1. Ga3ZnTi2(130) [Cmmm]: r2SCAN meta-GGA work function 4.29 eV
2. Hf2Mn3Ir [P63/mmc], (10-10) surface: r2SCAN meta-GGA work function 3.93 eV
3. niobium(IV) oxide (NbO2) [P2_1/c], (011) surface plane: r2SCAN meta-GGA work function 3.66 eV
4. Sn4AlPt15(115) [P4/mmm]: r2SCAN meta-GGA work function 5.17 eV
5. Er2Al [Pnma], (102) surface: r2SCAN meta-GGA work function 2.94 eV
6. Ga2Ag2ZrHf(0001) [P-6m2]: r2SCAN meta-GGA work function 2.95 eV
7. CeRuRh [Imma], (121) surface: r2SCAN meta-GGA work function 3.26 eV
8. IrCoV6(312) [Pm-3]: r2SCAN meta-GGA work function 3.99 eV
9. In2Ca4N(100) [I4_1/amd]: r2SCAN meta-GGA work function 3.00 eV
10. Al3Mn4(100) [C2/m]: r2SCAN meta-GGA work function 4.16 eV
11. NdCo2B2 [I4/mmm], (103) surface, no spin: r2SCAN meta-GGA work function 3.72 eV
12. Al4Fe3Mn2(010) [C2/m]: r2SCAN meta-GGA work function 4.60 eV
13. RhNi3Si8(111) [Pm-3m], spin-restricted: r2SCAN meta-GGA work function 4.80 eV
14. CrTiAs2(01-12) [P-3m1]: r2SCAN meta-GGA work function 4.42 eV
15. Pb3Th5(11-22) [P6_3/mcm]: r2SCAN meta-GGA work function 3.37 eV
16. Sc3S(010) [Cmcm]: r2SCAN+rVV10 work function 3.35 eV
17. TiRh4 [I4/m], (121) surface: r2SCAN meta-GGA work function 4.79 eV
18. EuO [Fm-3m], (100) surface: r2SCAN+rVV10 work function 2.50 eV [experiment: EuO (Fm-3m): work function 1.8 eV]
19. BiScCa(112) [I4/mmm]: r2SCAN+rVV10 work function 3.29 eV
20. PtCaSb(110) [F-43m]: r2SCAN+rVV10 work function 3.30 eV
21. Sn2RuLa(112) [Cmcm]: r2SCAN meta-GGA work function 3.62 eV
22. SnAs3(0001) [R-3m]: r2SCAN+rVV10 work function 4.66 eV
23. Ga3Zr5(112) [I4/mcm]: r2SCAN meta-GGA work function 3.59 eV
24. Fe4ScSi2(010) [Pnnm]: r2SCAN meta-GGA work function 3.76 eV
25. WVTa(210) [P4/nmm]: r2SCAN meta-GGA work function 4.16 eV
26. tau-manganese aluminum(201): r2SCAN meta-GGA work function 4.28 eV
27. Al2Mn2Ge(11-2) [C2/m]: r2SCAN meta-GGA work function 4.45 eV
28. Zn11Gd3(101) [Immm]: r2SCAN meta-GGA work function 3.94 eV
29. SnPb3Ni4(102) [Pmmn], spin-restricted: r2SCAN meta-GGA work function 4.19 eV
30. Th4Ru7Sb6 [Im-3m], (211) surface: r2SCAN+rVV10 work function 3.78 eV
31. PbMgCa(112) [Pnma]: r2SCAN meta-GGA work function 3.67 eV
32. Cu3Pd2Ca(11-20) [P6/mmm]: r2SCAN meta-GGA work function 4.02 eV